DFT results

| formula | system | functional | remark | thermodynamically stable charge state for all Fermi levels in the gap of amorphous InGaZn4O7 [e] |
|---|---|---|---|---|
| H interstitial near the amorphous Al2O3/amorphous InGaZn4O7 interface | 4.5 Å inside a-Al2O3 from interface 1, coordinated by 1 O (q = +1) or 2 Al (q = -1) | HSE06 | one site in one model; shallow levels aren't counted | 1 |
| Al on Zn's site near the interface of amorphous HfO2 on amorphous InGaZn4O7 | 2.3 Å into the amorphous InGaZn4O7 from interface 1 | TASK | one site in one model; shallow levels aren't counted | 1 |